With r2SCAN+rVV10, we obtain for DyLiRb2Br6 (Fm-3m) an enthalpy of formation of -2.03 eV per atom.
Calculations on a (101) slab of zinc thiogallate (ZnGa2S4) (P-42m) with r2SCAN+rVV10 yield a surface energy of 0.75 J m-2.